Computed values

* V_O near the a-Al2O3/β-Ga2O3(-201) interface, site 6.0 Å inside β-Ga2O3, measured from interface 1, coordinated by 4 Ga: TASK (remark: one site in one model; the same calculation in HSE06 missed its lab check) (+2/0) charge-state transition level above the valence-band edge of β-Ga2O3 2.47 eV
* interstitial H near the amorphous SiO2/β-Ga2O3(010) interface, host a-SiO2, depth from interface 2: 1.6 Å, bonded neighbors: 1 O at q = +1, 1 Ga at q = -1: HISS (remark: one site in one model; a metastable level in HSE06; includes a wider rearrangement of the stack; the H stays a proton, with its electrons on the stack's own atoms; its depth differs with its charge; the same calculation in HSE06 missed its lab check) (0/-1) charge-state transition level above the valence-band edge of β-Ga2O3 2.81 eV